DFT results

(010) CrMoAs₂ surface (Pmc2₁), 12.5 Å film / PBEsol+DMFT / largest lasting moment of a d shell in the paramagnet 1.143 μB / largest instantaneous moment of a d shell 2.279 μB / mass enhancement of the quasiparticles 1.646